compound  symmetry  system  method  remark  result
monoclinic HfO2  P21/c  interstitial N, net spin 0 μB at charge +3 and 1 μB at charge +2  DFT (r2SCAN)  a lower electronic state was found; such barriers missed their lab check, and real ones can be far lower  classical electron capture barrier at charge +3 from the configuration coordinate diagram 2.10 eV; Marcus electron-capture barrier, q = +3 2.45 eV
amorphous 2:3:1 indium-gallium-zinc oxide  -  In atom (neighbours O at 2.13, 2.13, 2.14, 2.17 and 2.19 Å; nearest metal In at 3.22 Å; 4.53 Å from the defect) at an O vacancy (charge +1; the missing O was bonded to 2 Ga and 1 Zn; nearest metals Ga at 1.8 Å, Zn at 2.0 Å, In at 2.5 Å, Ga at 3.0 Å and Zn at 3.2 Å)  DFT (r2SCAN)  not checked against measurements; a learned potential made the glass; it may ionize in a larger cell; this method's Ga and In couplings were 30 to 70% too small in two measured radicals; the isotropic part lacks core polarization; this form is never the stable one in HSE06  isotropic ¹¹⁵In HFCC 182 MHz; smallest-magnitude eigenvalue of the In-115 hyperfine matrix 179 MHz; middle eigenvalue of the In-115 hyperfine matrix (ordered by magnitude) 179 MHz; ¹¹⁵In hyperfine coupling tensor principal component (largest in magnitude) 187 MHz